DFT results

According to PBE0-D3(BJ) on r2SCAN+rVV10 geometries, the reaction Si-H + H2O → Si-OH + H2 of one molecule with one Si-H bond in a-SiCN:H with 39 at.% H (modeled as Si36N22C28H54) (at one 1.48 Å bond picked for a low product, with the attacked Si bonded to 2 H, 1 N and 1 C, and the leaving H to 1 Si) (remark: the glass is a bond-switching model) has a calculated gap of the cell at Γ (before the molecule comes) of 5.49 eV, a calculated gap of the cell at Γ (with the molecule beside it, before it reacts) of 5.36 eV, a calculated gap of the cell at Γ (at the transition state) of 5.44 eV and a calculated gap of the cell at Γ (in the product) of 5.58 eV. According to PBE0-D3(BJ) on r2SCAN+rVV10 geometries, the reaction P=O + H2O → P(OH)-OH of one molecule with one P=O bond in phosphosilicate glass with one P to eight Si (modelled as Si32P4O74) (at one 1.45 Å bond picked as typical, with the attacked P bonded to O at 1.45, O at 1.55, O at 1.55 and O at 1.59 Å, and the double bond's O to 1 P) (remark: the glass is a bond-switching model) has a calculated gap of the cell at Γ (before the molecule comes) of 7.79 eV, a calculated gap of the cell at Γ (with the molecule beside it, before it reacts) of 7.53 eV, a calculated gap of the cell at Γ (at the transition state) of 7.45 eV and a calculated gap of the cell at Γ (in the product) of 7.69 eV.